DFT results

Q: What does GGA-PBEsol give for W randomly substituted for Mo in Mo (#229) (6.0 defects per 100 lattice sites)?
A: The typical nearest-neighbor distance d(W–W) is 3.20 Å, the typical distance d(W–Mo) to the closest Mo atom is 2.70 Å and the typical nearest-neighbor distance d(Mo–Mo) is 2.70 Å.